Calculated properties

LAK on r²SCAN geometries run on amorphous InGaZnO4 (cooled at 270 K/ps), O atom (bonded to 2 Ga and 1 Zn; 3.69 Å from the defect) at interstitial H (charge -1; as a hydroxyl; nearest metals Ga at 2.5 Å, In at 2.7 Å, Zn at 3.0 Å, In at 3.4 Å and In at 3.5 Å) (remark: such values missed their lab check; a learned potential made the glass; it may ionize in a larger cell; metals trap two of the electrons, and in HSE06 such forms are almost never as stable as charge +1) finished: oxygen-17 quadrupolar coupling C_Q = 4.31 MHz